Task: estimate the PBE-D3(BJ) result for ATO-type SiO2 at 295 K and 8 bar.
Answer: E_rel (referenced to the quartz form) 8.5 kJ/mol per T